* SrCaAuSb (space group F-43m, #216): BEEF-vdW bulk modulus 37 GPa